Computed values

Within r2SCAN, La4SbN2 (Cmcm) is found to have a plasma frequency of 1.69 eV, a rms Fermi velocity of 2.43 ×10⁵ m/s, a resistivity times mean free path of 44.0 ×10⁻¹⁶ Ω m², a lowest plasma frequency of 1.39 eV, a highest plasma frequency of 2.15 eV and a resistivity times mean free path along best axis of 30.2 ×10⁻¹⁶ Ω m².
Within r2SCAN, Sc5Nb2C5 (C2/m) is found to have a plasma frequency of 2.49 eV, a rms Fermi velocity of 2.89 ×10⁵ m/s, a resistivity times mean free path of 23.5 ×10⁻¹⁶ Ω m², a lowest plasma frequency of 1.88 eV, a highest plasma frequency of 3.17 eV and a resistivity times mean free path along best axis of 15.0 ×10⁻¹⁶ Ω m².